Computed values

Y2RhPt5 (space group Pbam), neutral Rh vacancy, 32-atom cell, from the pure elements
functional: GGA-PBEsol
E_form: 0.95 eV

Sc3VRu4 (space group R-3m), Ti substituting for V, 1 in 4
functional: GGA-PBEsol
density of states within about 0.4 eV of the Fermi energy: 0.672 states/eV per atom